Calculated properties

The reaction Si-O + HBr → Si-Br + H-O of one molecule with one Si-O bond in borophosphosilicate glass (BPSG) with 3 B and 2 P atoms per 14 Si atoms (Si28B6P4O75 cell) (at one 1.6 Å bond picked for a low product, with the attacked Si bonded to 4 O, and the leaving O to 1 B and 1 Si at an angle of 140° to the bond, with the molecule beside it, before it reacts) was studied in r2SCAN+rVV10 (remark: the glass is a bond-switching model), where its Si(attacked)–O(leaving) distance equals 1.60 Å, its Si–Br distance (attacked atom to the molecule's Br) equals 4.33 Å, its r(Br_mol···H_transferred) equals 1.42 Å and its O···H distance (leaving atom to transferred atom) equals 2.86 Å.